LDA run on Be-doped layered hexagonal ZnO (25% of cation sites, layers held flat), lattice-matched in plane to wurtzite (0001), biaxially strained by +1%, one SQS supercell (Zn36Be12O48) (remark: not checked against measurements) finished: film energy relative to the wurtzite-type film = 226.2 meV per formula unit